Computed values

S₂Se₂SnTi (space group P3m1, #156), substitutional gallium impurity at the tin site, 1 out of 4 | optB88-vdW | density of states within about 0.4 eV of the Fermi level: 0.255 states/eV per atom
Ca₄In₂N (space group I4₁/amd, #141) | DFT-LDA | density of states within about 0.4 eV of the Fermi level: 0.310 states/eV per atom
CMoNNb (space group R3m, #160), substitutional tungsten impurity at the molybdenum site, 1 out of 7 | DFT (PBE) | density of states within about 0.4 eV of the Fermi level: 0.378 states/eV per atom
nickel (space group Fm3̄m, #225), copper at a substitutional site, 1 out of 27 | DFT (PBE) | density of states within about 0.4 eV of the Fermi level: 1.520 states/eV per atom | spin polarisation near the Fermi level: -67.91 % | net spin moment of the cell: 16.39 μB | largest spin moment on one atom: 0.661 μB
iron mononitride (space group I4̄m2, #119), neutral vacancy on the iron sublattice, 32-atom supercell at +2.4% (001) epitaxial strain | DFT (PBEsol) | density of states within about 0.4 eV of the Fermi level: 0.529 states/eV per atom
NdPd₂Si₂ (space group I4/mmm, #139), at a (001) biaxial strain of +1.6% | DFT (PBEsol) | density of states within about 0.4 eV of the Fermi level: 1.750 states/eV per atom | spin polarisation near the Fermi level: 66.28 % | largest spin moment on one atom: 3.015 μB
ruthenium monoaluminide (space group R3̄m, #166) | DFT (PBE) | density of states within about 0.4 eV of the Fermi level: 0.755 states/eV per atom | Drude plasma energy (mean over directions): 7.604 eV | Drude plasma energy (in the basal plane): 7.604 eV | Drude plasma energy (along c): 7.603 eV | resistivity times mean free path, ρλ (mean over directions): 5.754 10⁻¹⁶ Ω m² | resistivity times mean free path, ρλ (in the basal plane): 5.751 10⁻¹⁶ Ω m²
MoP (space group P3m1), Cl substituting for P, 1 in 18 | DFT (PBEsol) | density of states within about 0.4 eV of the Fermi level: 0.425 states/eV per atom
Fe2P-type GePd₂ | RPBE | density of states within about 0.4 eV of the Fermi level: 0.237 states/eV per atom
C₇Ta₄Zr₃ (space group C2/m, #12) | DFT (PBEsol) | density of states within about 0.4 eV of the Fermi level: 0.283 states/eV per atom
InTa (space group Pm3̄m, #221) | DFT (PBE) | density of states within about 0.4 eV of the Fermi level: 1.027 states/eV per atom | Drude plasma energy (mean over directions): 6.020 eV | resistivity times mean free path, ρλ (mean over directions): 7.333 10⁻¹⁶ Ω m² | energy of mixing from Ta and In in the Im-3m structure: 533.0 meV/atom
TiNbGe4 (space group F222) | rev-vdW-DF2 | density of states within about 0.4 eV of the Fermi level: 0.372 states/eV per atom